Simulation summary

Q: What does PBEsol give for the neutral Vac$_\text{In}$ defect (site 5 of 5) in In$_5$BN$_4$P$_2$ (P3m1) (36-atom supercell)?
A: The mean outward shift of the defect site's first shell of neighbours is 0.166 Å and the largest shift of a host atom is 0.170 Å.

Q: What does PBE+D3(BJ) give for the (001) surface of SnGe (Pmma) (18.8 Å film with H-terminated surfaces)?
A: The computed band gap is 0.00 eV.

Q: What does PET-OMat-S (machine-learned potential) give for TaNb$_3$P$_4$ (Cm)?
A: The bulk modulus is 189 GPa.

Measurements on ZnO (P63mc) find a band gap of 3.2 eV (wurtzite).
Q: What does revPBE give for wurtzite ZnO (P63mc)?
A: The computed widest gap near the Fermi level is 0.958 eV and the computed gap between filled and empty levels is 0.958 eV.